With HSE06+D3, we obtain for TeCl3 (space group No. 8) (under an applied pressure of 4 GPa) a longest Cl bond length in the first coordination shell of 2.653 Å and a volume strain ε_V of -22.64 %.